PBEsol ΔSCF on r²SCAN+rVV10 geometries run on InP(110) (clean surface), N atom (bonded to 2 C and Si) of intact adsorbed SiMe2(NMe2)2, coverage 0.68 per nm² (remark: its lab check passed, but had no case like this) finished: N 1s core-level binding energy (CLBE, from the surface's pre-adsorption vacuum level, aligned to one measured peak) = 403.82 eV
PBEsol ΔSCF on r²SCAN+rVV10 geometries run on (0001) surface of β-Si3N4 with NH2 and NH coverages of 6.0 and 6.0 nm⁻², surface N atom (bonded to H and Si, and to Si of the adsorbate; donating an H bond to N; level with the adsorbate-free surface's top heavy atom) beside the adsorbed product of the step N-Si(SiCl3)Cl2* + N2H4 → N-Si(SiCl3)Cl(NHNH2)* + HCl (earlier: Si2Cl6 binds at N-H and loses Cl as HCl; SiCl3 = trichlorosilyl), coverage 0.67 per nm² (remark: its lab check passed, but had no case like this; the product may have lower forms) finished: N 1s core-level binding energy (CLBE, from the surface's pre-adsorption vacuum level, aligned to one measured peak) = 401.66 eV, ΔBE(N 1s) vs. the substrate peak = 1.11 eV
HSE06 ΔSCF on r²SCAN+rVV10 geometries run on Si(100)-(2×1), with one NH2 and one H on each dimer, and every NH2 on the same side of the row, surface N atom (bonded to 2 H and Si, and to Zr of the adsorbate; 0.1 Å below the adsorbate-free surface's top heavy atom) beside intact adsorbed Zr(NMe2)4, coverage 0.85 per nm² (remark: its lab check passed, but had no case like this) finished: N 1s core-level binding energy (CLBE, from the surface's pre-adsorption vacuum level, aligned to one measured peak) = 402.81 eV
r²SCAN ΔSCF on r²SCAN+rVV10 geometries run on bare (0001)-oriented cobalt surface, N atom (in CH3N; bonded to C, and to 3 Co of the surface) of the adsorbed product of the step NMe2* → NMe* + CH3* (earlier: NMe2 is adsorbed alone), coverage 1.19 per nm² (remark: its lab check passed, but had no case like this; the product may have lower forms) finished: N 1s core-level binding energy (CLBE, Fermi-level reference, aligned to one measured peak) = 396.90 eV
HSE06 ΔSCF on r²SCAN+rVV10 geometries run on (001) facet of monoclinic-phase HfO2, fluorinated to 7.6 bridging F per nm², N atom (bonded to 2 H and C, and to Hf of the surface; donating an H bond to O) of intact adsorbed aniline, coverage 0.95 per nm² (remark: its lab check passed, but had no case like this; one of several forms of this termination; the surface is metastable, as it has a lower form) finished: N 1s core-level binding energy (CLBE, from the surface's pre-adsorption vacuum level, aligned to one measured peak) = 405.97 eV
HSE06 ΔSCF on r²SCAN+rVV10 geometries run on (101)-oriented α-cristobalite SiO2 with a single-silanol surface concentration of 4.9 × 10¹⁴ cm⁻², N atom (in CH5InN; bonded to 2 H and In; accepting an H bond from O) of the adsorbed product of the step O-InMe2* + NH3 → O-InMe(NH2)* + CH4 (earlier: InMe3 binds at O-H and loses Me as CH4), coverage 0.61 per nm² (remark: its lab check passed, but had no case like this; the product may have lower forms) finished: N 1s core-level binding energy (CLBE, from the surface's pre-adsorption vacuum level, aligned to one measured peak) = 404.37 eV
PBEsol ΔSCF on r²SCAN+rVV10 geometries run on clean c-TaN(100) with a distorted structure, surface N atom (bonded to 5 Ta, and to Zr of the adsorbate; 0.6 Å below the adsorbate-free surface's top heavy atom) beside intact adsorbed ZrCl4, coverage 0.65 per nm² (remark: its lab check passed, but had no case like this; the thin slab distorts; the surface is metastable, as it has a lower form; the slab is probably too thin, so it may be 0.4 eV off) finished: N 1s core-level binding energy (CLBE, Fermi-level reference, aligned to one measured peak) = 398.33 eV, ΔBE(N 1s) vs. the substrate peak = -0.30 eV
HSE06 ΔSCF on r²SCAN+rVV10 geometries run on hydroxylated (-111) face of monoclinic-phase ZrO2 bearing 4.5 bridging OH groups per square nanometer, N atom (bonded to 3 H, and to Zr of the surface; donating an H bond to O) of intact adsorbed NH3, coverage 0.75 per nm² (remark: its lab check passed, but had no case like this; a bond of the surface opens) finished: N 1s core-level binding energy (CLBE, from the surface's pre-adsorption vacuum level, aligned to one measured peak) = 404.40 eV
HSE06 ΔSCF on r²SCAN+rVV10 geometries run on AlN(10-10) (clean surface), surface N atom (bonded to 3 Al, and to C of the adsorbate; level with the adsorbate-free surface's top heavy atom) beside intact adsorbed hexafluorobutadiene, coverage 1.08 per nm² (remark: its lab check passed, but had no case like this; at best metastable, as a reacted form is lower) finished: N 1s core-level binding energy (CLBE, from the surface's pre-adsorption vacuum level, aligned to one measured peak) = 402.54 eV, ΔBE(N 1s) vs. the substrate peak = 1.42 eV
HSE06 ΔSCF on r²SCAN+rVV10 geometries run on bare In0.5Ga0.5As(110), N atom (bonded to 2 C and Si) of intact adsorbed SiMe2(NMe2)2, coverage 0.69 per nm² (remark: its lab check passed, but had no case like this; the alloy is an ordered stand-in) finished: N 1s core-level binding energy (CLBE, from the surface's pre-adsorption vacuum level, aligned to one measured peak) = 403.68 eV
PBEsol ΔSCF on r²SCAN+rVV10 geometries run on bare MgO(100), N atom (bonded to 2 C and Hf, and to Mg of the surface; one of 3 alike) of intact adsorbed Hf(NEtMe)4, coverage 0.71 per nm² (remark: its lab check passed, but had no case like this) finished: N 1s core-level binding energy (CLBE, from the surface's pre-adsorption vacuum level, aligned to one measured peak) = 402.46 eV
RPBE ΔSCF on r²SCAN+rVV10 geometries run on TiN(100) (clean surface), surface N atom (bonded to 5 Ti, and to W of the adsorbate; 0.1 Å below the adsorbate-free surface's top heavy atom) beside the adsorbed product of the step WF5* → WF4* + F* (earlier: WF6 dissociates at its bond to F), coverage 0.86 per nm² (remark: its lab check passed, but had no case like this; the product may have lower forms) finished: N 1s core-level binding energy (CLBE, Fermi-level reference, aligned to one measured peak) = 397.64 eV, ΔBE(N 1s) vs. the substrate peak = 0.42 eV
r²SCAN ΔSCF on r²SCAN+rVV10 geometries run on hydroxylated α-Al2O3 (0001) facet with bridge-bonded OH at a surface concentration of 15.3/nm², N atom (bonded to 2 C and In; accepting an H bond from O; one of 3 alike) of intact adsorbed In(NMe2)3, coverage 0.73 per nm² (remark: its lab check passed, but had no case like this) finished: N 1s core-level binding energy (CLBE, from the surface's pre-adsorption vacuum level, aligned to one measured peak) = 402.29 eV
HSE06 ΔSCF on r²SCAN+rVV10 geometries run on Ta2O5 (amorphous, 4.7 surface OH per nm²), N atom (in C5H16NSi, which has no bond to the surface; bonded to H, 2 C and Si; donating an H bond to O) of reacted SiMe3(NMe2) (turned into C5H16NSi (with H from the slab, with no bond to the surface)), coverage 0.79 per nm² (remark: its lab check passed, but had no case like this; one small patch, and a learned potential made the glass; the surface is metastable, as it has a lower form; other products may be lower) finished: N 1s core-level binding energy (CLBE, from the surface's pre-adsorption vacuum level, aligned to one measured peak) = 405.94 eV
HSE06 ΔSCF on r²SCAN+rVV10 geometries run on GaN(10-10), with one F on each top Ga and one H on each top N, surface N atom (bonded to 3 Ga; accepting an H bond from N; 1.6 Å below the adsorbate-free surface's top heavy atom) beside reacted Hf(NMe2)4 (turned into C8H25HfN4 (with H from the slab, on F)), coverage 1.01 per nm² (remark: its lab check passed, but had no case like this; other products may be lower) finished: N 1s core-level binding energy (CLBE, from the surface's pre-adsorption vacuum level, aligned to one measured peak) = 402.89 eV, ΔBE(N 1s) vs. the substrate peak = -0.98 eV
PBEsol ΔSCF on r²SCAN+rVV10 geometries run on InGaZnO4 (amorphous, 6.9 surface OH per nm²), N atom (in C8H18N2W; bonded to C and W) of the adsorbed product of the step O-H* + O-W(NtBu)2(NMe2)* → (O)2W(NtBu)2* + HNMe2 (earlier: W(NtBu)2(NMe2)2 binds at O-H and loses NMe2 as HNMe2), coverage 0.86 per nm² (remark: its lab check passed, but had no case like this; one small patch, and a learned potential made the glass; the surface is metastable, as it has a lower form; the product may have lower forms) finished: N 1s core-level binding energy (CLBE, from the surface's pre-adsorption vacuum level, aligned to one measured peak) = 402.11 eV
PBEsol ΔSCF on r²SCAN+rVV10 geometries run on bare Ge(100), with buckled dimers (p(2×2)), N atom (in C2H6N; bonded to 2 C, and to Ge of the surface) of the adsorbed product of the step Ta(NMe2)5 → Ta(NMe2)4* + NMe2*, coverage 0.78 per nm² (remark: its lab check passed, but had no case like this; the product may have lower forms) finished: N 1s core-level binding energy (CLBE, from the surface's pre-adsorption vacuum level, aligned to one measured peak) = 402.94 eV
r²SCAN ΔSCF on r²SCAN+rVV10 geometries run on Mo(110)-(2×1) with 0.5 ML of O in threefold hollow sites, N atom (in C8H21N2Si; bonded to 2 C and Si; one of 2 alike) of reacted SiH2(NEt2)2 (split into C8H21N2Si (on O) and H (on Mo)), coverage 0.55 per nm² (remark: its lab check passed, but had no case like this; other products may be lower) finished: N 1s core-level binding energy (CLBE, Fermi-level reference, aligned to one measured peak) = 398.11 eV